Computed values

We ran PBE on ZrHfGeSiO8 [Pmmm] (remark: doubtful: the cell and its end members may not have kept one structure) and found that its mixing enthalpy with respect to Pmmm ZrGe2SiO8 and Pmmm ZrHf2SiO8 is 25.96 meV/atom.